RbBC4N4 [I41/a], neutral Rb vacancy, 40-atom cell, from the pure elements / DFT (LDA) (remark: doubtful: it includes the strain energy of another functional's geometry) / E_form: 7.64 eV
Mn3N2 (manganese nitride), film with its surfaces parallel to the (101) planes, thickness ≈ 11 Å / DFT-HSE06 (remark: not the ground state) / magnetization M: 1.91 μ_B/atom
InSiTe3, neutral missing tellurium atom in a sheet, 30 atoms/cell / DFT (LDA) (remark: doubtful) / VBM depth below vacuum: 5.39 eV
CdHg5O6 (cadmium mercury oxide) [P-1] / rev-vdW-DF2 / formation energy referenced to the C2/c phases of HgO and CdO: 14.27 meV atom⁻¹
MgY2Sn9 intermetallic [P4/mmm], titanium on the yttrium site, 1/4 substitution / SevenNet-l3i5 (machine-learned potential) / energy of substitution: 1.85 eV
Ir2CoAl4 intermetallic [R-3m] / SevenNet-l3i5 (machine-learned potential) / minimum optical phonon frequency ω_min at the Γ point (imaginary modes negative): 69.18 cm⁻¹
BaNi2Si (barium nickel silicide) [R-3m], (10-10) surface plane, film thickness 11.6 Å / HISS / calculated bandgap: 0.00 eV
IrPt3Sb8 (iridium platinum antimonide) [R-3] / rMS-RPBEl / D(E) averaged from about 0.4 eV below to about 0.4 eV above EF: 0.382 states/eV per atom